Computed values

r2SCAN gives an O atom (bonded to 2 Ga and 1 Zn; 2.80 Å from the defect) at interstitial H (charge -1; as a hydroxyl; nearest metals Zn at 2.4 Å, Ga at 2.4 Å, Ga at 2.8 Å, Ga at 3.4 Å and Ga at 3.6 Å) in amorphous phase of InGaZnO4 (270 K/ps quench) (remark: not checked against measurements; a learned potential made the glass; metals trap two of the electrons, and in HSE06 such forms are almost never as stable as charge +1; includes a lasting rearrangement of the glass; without the cell's charged background, about 0.2 eV higher per unit of positive charge; with the core hole its sign may differ) an O 1s binding energy shift without final-state effects, relative to the O average in the defect-free film of -0.28 eV and a change in the atom's initial-state O 1s binding energy on introducing the defect of -0.50 eV.